Task: estimate the r2SCAN result for an O atom (bonded to 1 In, 1 Ga and 2 Zn; 2.94 Å from the defect) at an O vacancy (charge 0; the missing O was bonded to 1 In, 1 Ga and 2 Zn; nearest metals Ga at 1.5 Å, In at 1.9 Å, Zn at 2.4 Å, Zn at 2.5 Å and Zn at 3.6 Å) in InGaZnO$_4$ (amorphous, low density, 5.24 g/cm³) (remark: not checked against measurements; a learned potential made the glass; with the core hole its sign may differ).
Answer: initial-state O 1s core-level binding energy shift relative to the O average in the defect-free film 0.28 eV and defect-induced initial-state shift in the O 1s binding energy of the same atom 0.23 eV